Calculated properties

At the HISS level, nitrogen substituting for oxygen (N_O) in rhombohedral perovskite LaAlO₃ (spin state with total moment 1 μB for defect charge 0 and 0 μB for defect charge -1) (remark: such values missed their lab check) shows a FWHM at 0 K of the luminescence from electron capture by a centre of charge 0 of 0.53 eV and a photoluminescence linewidth at 0 K for recombination of a valence-band hole with the defect in charge state -1 of 0.51 eV.
According to HISS, cobalt substituting for boron (Co_B) in cubic BN (space group F4̄3m, No. 216) (spin state with total moment 2 μB for defect charge 0 and 3 μB for defect charge -1) (remark: such values missed their lab check) has a FWHM at 0 K of the luminescence from electron capture by a centre of charge 0 of 0.61 eV and a photoluminescence linewidth at 0 K for recombination of a valence-band hole with the defect in charge state -1 of 0.56 eV.
At the r2SCAN level, a vacancy of Hf next to a vacancy of O in monoclinic HfO2 (space group P21/c) (on the O site with 3 Hf neighbours at a mean 2.08 Å, net spin 0 μB at charge -2 and 1 μB at charge -3, in a metastable form at charge -3) (remark: the host also self-traps holes; such values missed their lab check) shows a photoluminescence linewidth at 0 K for recombination of a valence-band hole with the defect in charge state -3 of 0.53 eV.
According to r2SCAN, iridium substituting for zirconium (Ir_Zr) in monoclinic ZrO₂ (spin state with total moment 1 μB for defect charge 0 and 0 μB for defect charge -1) (remark: such values missed their lab check) has a FWHM at 0 K of the luminescence from electron capture by a centre of charge 0 of 0.48 eV.
At the DD-r2SCAN level, the complex formed by the gallium vacancy and calcium substituting for gallium (V_Ga–Ca_Ga) in monoclinic Ga₂O₃ (on Ga bonded to 4 O at 1.84 Å on average and Ga bonded to 6 O at 2.00 Å on average, magnetization 1 μB per cell at charge +1 and 2 μB per cell at charge 0) (remark: the same atoms are lower as another defect; the spin is unsure; may be a broken-symmetry spin state; such values missed their lab check) shows a FWHM at 0 K of the luminescence from electron capture by a centre of charge +1 of 0.58 eV.
At the r2SCAN level, interstitial Ta in α-Al2O3 (space group R-3c) (net spin 2 μB at charge -1 and 1 μB at charge -2, in a metastable form at charge -2) (remark: one charge is never the lowest (negative U); the spin is unsure; such values missed their lab check) shows a photoluminescence linewidth at 0 K for recombination of a valence-band hole with the defect in charge state -2 of 0.65 eV.
At the r2SCAN level, arsenic substituting for gallium (As_Ga) in GaP (spin state with total moment 1 μB for defect charge +1 and 0 μB for defect charge 0) (remark: such values missed their lab check) shows a FWHM at 0 K of the luminescence from electron capture by a centre of charge +1 of 0.17 eV and a photoluminescence linewidth at 0 K for recombination of a valence-band hole with the defect in charge state 0 of 0.16 eV.
According to HSE06, a chlorine substitutional (Cl_C) in cubic C (space group Fd3̄m, No. 227) (spin state with total moment 1 μB for defect charge +2 and 2 μB for defect charge +1) (remark: the spin is unsure; such values missed their lab check) has a photoluminescence linewidth at 0 K for recombination of a valence-band hole with the defect in charge state +1 of 0.31 eV.